First-principles data

| Formula | Symmetry | System | Method | Remark | Result |
|---|---|---|---|---|---|
| zinc-blende GaAs | F-43m | Na on Ga's site, net spin 1 μB at charge -1 and 0 μB at charge -2 | HSE06 + one-dimensional multiphonon theory | from an extrapolated curve; such values missed their lab check badly, and real capture can be far faster | hole capture cross section by direct multiphonon emission at 300 K for the defect in charge state -2 3.4e-14 cm²; hole capture cross section by direct multiphonon emission at 150 K for the defect in charge state -2 6.4e-15 cm²; hole capture cross section by direct multiphonon emission at 450 K for the defect in charge state -2 5.9e-14 cm²; nonradiative hole capture coefficient at 300 K, direct multiphonon emission, for a centre initially in charge state -2 5.2e-07 cm³/s; thermal activation energy of σ_p near 300 K, hole capture by the defect in charge state -2 0.05 eV |
| CCCHCCF* on Al/Cu-terminated θ-CuAl2(101) | - | - | optB88-vdW//rev-vdW-DF2 | the same calculation in rev-vdW-DF2 missed its lab check | E_f [CH4(g)/HF(g)/H2(g) reference] 8.50 eV |
| the aqueous cleavage of the Si-N bond of Si(OSiH3)3-NHSiH3 (a cluster model of silicon oxynitride) by H2F3⁻ | - | 3 further explicit waters, etchant at 1 mol/L, associative path | ωB97M-V/SMD//B3LYP-D4 | this method missed its lab check; ωB97M-V's Si-N barriers are far below those from measured etch rates | gas-phase electronic component of the free-energy barrier at 25 °C -83.8 kJ mol⁻¹; implicit-solvent correction to the activation free energy at 25 °C 56.2 kJ mol⁻¹; zero-point correction to the Gibbs free energy barrier at 25 °C 11.0 kJ mol⁻¹; thermal enthalpy part of the Gibbs energy barrier at 25 °C -5.1 kJ mol⁻¹; entropy term (-TΔS) of the free energy barrier at 25 °C 72.6 kJ mol⁻¹ |
| an As dangling bond (backed by one As, one Ga and one In) near the interface of Al2O3 on As-terminated In0.5Ga0.5As(001) | - | 1.4 Å into the In0.5Ga0.5As from interface 2, the lower As-terminated (001) face of In0.5Ga0.5As against Al2O3, total charge 0, reaction: As-H + HF → As-F + H2 | HISS | one path at one site in one model; an end point may not be fully relaxed; not checked against measurements | asymptotic reaction energy (separated reactants to separated products) 0.50 eV |
| nitrogen at the coincidence-lattice interface of rhodium (111) with the oxygen-terminated (0001) face of α-quartz SiO2 | - | most energetically favourable site, 1 impurity atom per 0.81 nm², cell matching 13:4, misorientation 13.9°, strain on SiO2 -1.5%/-1.5% | DFT-r2SCAN | an idealized interface, with no sites tried inside the SiO2 | N solute charge from Bader analysis -0.79 e; N solute Voronoi volume 10.4 Å³ |
| α-cristobalite SiO2(101) with a single-silanol density of 4.9 nm⁻² | - | band of the bend of OH bonded to Hf and Si (one mode per cell) at the reacting site before the step O-HfI3* + H2S → O-HfI2(SH)* + HI (earlier: HfI4 binds at O-H and loses I as HI), slab model with a cell area of 1.6 nm² | rev-vdW-DF2 | not checked against measurements | per-cell infrared absorption intensity for light polarized normal to the surface 82 km/mol |
| outward diffusion of F at the Sc-terminated ScSi(010) surface | - | axes c < a < b, 1.7 F atoms/nm², from its most stable site up to 2.15 Å deep to that on the surface | rev-vdW-DF2 + harmonic transition-state theory | not checked against measurements; run without spin, though it may be magnetic; metastable, as a structure with a displaced host atom lies lower; a lower minimum on the inner side makes the barrier from there higher; the saddle leads to a state with a displaced host atom | log₁₀(k/s⁻¹) at 200 °C 10.5; log₁₀(k/s⁻¹) at 300 °C 10.9; log₁₀(k/s⁻¹) at 400 °C 11.2 |
| Ge(100)-(2×1), with one OH and one H on each dimer, and every OH on the same side of the row | - | etch step (*Ge)2(*GeH)Ge(OH) + H2O(g) + H2O(g) → (*Ge)2Ge(OH)2 + *GeH2 + H2O(g) (H2O breaking the Ge-Ge dimer bond, with a second H2O as the proton's relay), at the Ge that starts bonded to O at 1.80, Ge at 2.44, Ge at 2.45 and Ge at 2.51 Å, whose 2.51 Å bond breaks, 1.28 nm² cell | HSE06-D3(BJ)//r2SCAN+rVV10 with a ωB97M-V cluster correction | not checked against measurements | combined adsorption energy E_ads of both molecules in the pre-reaction complex (negative if favourable) -1.31 eV; overall reaction energy (isolated reactants to isolated products) -0.18 eV; relative energy of the adsorbed product state (separated reactants = 0) -0.72 eV; E_des of the gaseous product 0.54 eV |
| the reaction SiH3Cl* → SiH3* + Cl* on Si-terminated tetragonal WSi2(112) precovered with 8.0 Cl per nm² | - | 1.24 nm² cell | rev-vdW-DF2 | the layer has a lower arrangement that the search missed; the surface itself rearranges; may include a further rebuilding of the surface | breaking Si-Cl bond distance at the TS 2.63 Å; imaginary frequency of the transition state (magnitude, rigid slab) 178 cm^-1; q_ads(TS), net Bader charge -0.25 e; E_ZPE(TS) − E_ZPE(IS) -0.01 eV |
| o-HfO2 | Pca21, no. 29 | Sr_Hf–H_i complex, charge 0, spin 1/2, about C1 symmetry, nucleus: H with 1 O at 0.97 Å, 1 Sr at 2.41 Å and 1 Hf at 2.48 Å, part of the defect, 3.54 Å from the atom with the most spin | DFT-HSE06 | this charge is never the stable one; the electron may be partly the host's own | ¹H Fermi contact coupling -0.01 MHz; electron–nuclear dipolar coupling A_dip of ¹H (A∥ = A_iso + 2A_dip) 1.28 MHz; spin density integrated over the atom's Voronoi cell 0.000 electrons |
| anatase TiO2 | I41/amd | Ar migration by the interstitial mechanism, path: the lowest for long-range travel, charge 0 | DFT-PBEsol | not checked against measurements | activation barrier for hopping 0.57 eV |
| Au at the Σ17 (410) symmetric tilt grain boundary ([001] tilt axis) in fcc Cu | - | area per solute atom of 0.79 nm² | DFT-PBEsol | the same calculation in r2SCAN missed its lab check | ΔE_seg for the most stable segregation site, bulk Cu substitutional reference (negative = attractive) -0.74 eV |
| V_O + S near the interface of o-Hf0.5Zr0.5O2(100) on amorphous SiO2 | - | located 0.7 Å inside the orthorhombic Hf0.5Zr0.5O2 layer from interface 1 | DFT-HSE06 | one site in one model; a metastable level; the defect moves or rebonds away from this site; includes a wider rearrangement of the stack; this method missed its lab check | Fermi energy, from the orthorhombic Hf0.5Zr0.5O2 VBM, at which charge states +6 and +5 are equally stable 3.05 eV; Fermi energy, from the orthorhombic Hf0.5Zr0.5O2 VBM, at which charge states +5 and +4 are equally stable 1.47 eV |
| diamond (space group Fd-3m) doped with 3.12 at.% substitutional arsenic on carbon sites (5.5×10²¹ atoms/cm³) | - | periodically doped with neutral impurities, r2SCAN cell parameters from before doping, excluding SOC | HSE06 on r2SCAN geometries | not checked against measurements | ε_F − ε_c for rigid undoped-host bands at matched electron concentration 0.654 eV; DOS at the Fermi level in the rigid-band approximation (undoped host, same electron density) 1.5e+22 per eV per cm³ |
| MgZn7Se8 | F-43m | Pt on Mg's site, an ordered alloy | DFT-HSE06 | - | spectral width of the emission at T = 300 K (h⁺ capture, initial q = -1) 0.27 eV |
| amorphous InZnO_x (In/Zn = 5/1) | - | In atom (neighbours O at 2.02, 2.05, 2.11, 2.22 and 2.23 Å; nearest metal In at 3.26 Å; 2.85 Å from the defect) at interstitial H (charge +1; as a hydroxyl; nearest metals In at 2.6 Å, In at 2.8 Å, In at 2.9 Å, In at 2.9 Å and In at 3.1 Å) | DFT-r2SCAN | not checked against measurements; a learned potential made the glass; without the cell's charged background, about 0.2 eV higher per unit of positive charge; with the core hole its sign may differ | initial-state ΔBE(In 1s) vs. the In mean in the defect-free film 0.22 eV; change in the atom's initial-state In 1s binding energy on introducing the defect 0.29 eV |
| amorphous mixed oxide of indium, gallium and zinc in the atomic proportions 10:1:1 | - | O atom (bonded to 3 In and 1 Zn; 3.83 Å from the defect) at interstitial H (charge +1; as a hydroxyl; nearest metals In at 2.6 Å, Ga at 2.7 Å, In at 2.7 Å, In at 3.3 Å and In at 3.4 Å) | DFT-r2SCAN | not checked against measurements; a learned potential made the glass; includes a lasting rearrangement of the glass; without the cell's charged background, about 0.2 eV higher per unit of positive charge; with the core hole its sign may differ | initial-state ΔBE(O 1s) vs. the O mean in the defect-free film 0.15 eV; change in the atom's initial-state O 1s binding energy on introducing the defect -0.05 eV |
| CdTe (cadmium telluride) | F-43m, no. 216 | (100) biaxial tension, equal in-plane strains, zero out-of-plane normal stress | DFT-r2SCAN | - | volumetric strain under a biaxial strain of 0.8% 0.5 %; volumetric strain under a biaxial strain of 2% 1.2 %; volumetric strain under a biaxial strain of 4% 2.1 %; volumetric strain under a biaxial strain of 6% 2.7 %; volumetric strain under a biaxial strain of 8% 2.9 %; volumetric strain under a biaxial strain of 10% 2.7 % |
| bulk solid CdF2 | Fm-3m | etch reaction CdF2(s) + 2 HCl(g) → CdCl2(g) + 2 HF(g) | ωB97M-V//r2SCAN+rVV10 | only r2SCAN+rVV10 has a lab check's verdict | overall reaction energy per atom removed 1.47 eV |
| Si diffusion along the Σ17 (530)[001] symmetric tilt grain boundary in bcc Mo | - | - | DFT-r2SCAN | this method missed its lab check | segregation energy referenced to the solute's lowest-energy site in bulk Mo (negative values favor segregation) -0.63 eV |
| a-Si3N4 with NH2 and NH surface densities of 4.3 and 4.3 nm⁻² | - | band of the antisymmetric N-C stretch of CH3 bonded to N (mixed with the rock of CH3 bonded to N; the higher in wavenumber of 2 such; 3 modes per cell) at the reacting site after the step N-H* + Hf(NMe2)4 → N-Hf(NMe2)3* + HNMe2, slab model with a cell area of 1.2 nm² | rev-vdW-DF2 | one small patch, and a learned potential made the glass; the product may have lower forms | average length of the stretching bonds 1.460 Å |
| Re on W's site in amorphous W64B20N16 | - | mean over sites | PBEsol on r2SCAN geometries | not checked against measurements; a learned potential made the glass; sites were chosen for an easy hop of the host's atom | energy gained on bringing a W vacancy from far away to a neighbouring site -0.29 eV; migration barrier into a neighboring W vacancy 0.62 eV; ΔE_a vs W self-diffusion, vacancy hop (barrier difference − binding) 0.17 eV |
| Hf | P63/mmc, no. 194 | vacancy-assisted Y migration, substituting for Hf, as a complex with a vacant Hf site | optB86b-vdW on r2SCAN geometries | not checked against measurements | barrier to long-range 3D migration 0.98 eV; highest transition-state energy among the impurity hops, referenced to the ground-state impurity–vacancy complex 0.43 eV; solute–vacancy binding energy (positive = attractive) 0.17 eV |
| amorphous GaZnO_x (Ga/Zn = 1/2) | - | Zn atom (with a share of the trapped electrons; neighbours O at 1.98, 2.12 and 2.34 Å; nearest metal Zn at 2.40 Å; 3.78 Å from the defect) at interstitial H (charge -1; as a hydroxyl; nearest metals Ga at 2.4 Å, Ga at 2.5 Å, Zn at 2.8 Å, Ga at 2.8 Å and Zn at 3.3 Å) | HSE06 on r2SCAN geometries | such values missed their lab check; a learned potential made the glass; it may ionize in a larger cell; metals trap two of the electrons, and in HSE06 such forms are almost never as stable as charge +1; includes a lasting rearrangement of the glass | ⁶⁷Zn quadrupolar coupling constant C_Q -31.7 MHz; electric field gradient asymmetry parameter 0.65 |